First-principles data

Formula	Symmetry	Case	Method	Remark	Result	expt.
BaSrCdCl6 (barium strontium cadmium chloride)	Imm2	-	DFT-HSE06	-	formation energy from the elements -2.1 eV atom⁻¹	-
MgCdS2 (magnesium cadmium sulfide)	R3m	-	B1WC	-	theoretical band gap Eg 2.9 eV	-
Ba4SbI4Cl	Immm	-	DFT-r2SCAN	-	mean long-wavelength refractive index 2.042	-
Cd3HgZn2Te6	P3m1	-	PET-OMat-S (machine-learned potential)	-	C44 13.37 GPa; polycrystalline Poisson's ratio ν (Hill average) 0.319; vL (polycrystal) 3.104 km s⁻¹; polycrystalline transverse sound velocity 1.602 km s⁻¹; θD^el 164.6 K	-
Cs3RbCu2P2 (cesium rubidium copper phosphide)	Pm	-	r2SCAN+D4	doubtful	direction-averaged optical dielectric constant 6.092; mean long-wavelength refractive index 2.468	-
AgCu2PSe4	I-42m	-	r2SCANh	-	V/N 22 Å³ per atom	-
Na2CuAsS4	I-42m	-	PET-OMat-S (machine-learned potential)	doubtful: the cell is unstable against strain in DFT	C11 46.35 GPa; C12 32.74 GPa; C13 26.87 GPa; C33 66.69 GPa; C44 -2.57 GPa	-
LaCo2BGe	I4mm	-	PET-OMat-S (machine-learned potential)	-	V/N 15 Å³ per atom	-
CdSnZn2Te4	I-4	+1.5% uniaxial strain along [001], other dimensions held	GW (G0W0 from HSE06)	-	theoretical smallest direct gap 2.042 eV	-
Ta2W2Ru intermetallic	Fmmm	-	DFT-PBEsol	-	V/N 16 Å³ per atom	-
rhombohedral Bi	R-3m	under biaxial strain of -1.6% in the (11-20) plane	DFT-PBEsol	-	theoretical band gap Eg 0.0 eV	unstrained Bi (R-3m): smallest direct gap 0.01 eV (0 K, L-point gap of a semimetal, indirect band overlap)
Sr4NBiO	I4mm	-	r2SCAN+D3(BJ)	doubtful: it includes the strain energy of another functional's geometry	formation energy from the elements -1.3 eV atom⁻¹	-
CsIn5Bi2 intermetallic	P3m1	-	DFT-PBEsol	-	formation energy from the elements 0.0 eV atom⁻¹	-
RbTl2NbSe4 (rubidium thallium niobium selenide)	I-42m	under 3 GPa pressure	DFT-HSE06	-	wavenumber of the lowest-lying optical phonon at the Brillouin zone centre (negative if imaginary) 25.80 cm-1	-
WCoIr intermetallic	Imm2	-	DFT-PBEsol	-	wavenumber of the lowest-lying optical phonon at the Brillouin zone centre (negative if imaginary) 121.1 cm-1	-
Al2B2P3As	P3m1	-	PET-OMat-S (machine-learned potential)	-	bulk modulus 96 GPa	-